Q: What does PET-OMAD-S (machine-learned potential) give for ScAuPd (P4/mmm, tetragonal)?
A: The ΔHf is -0.8 eV/atom.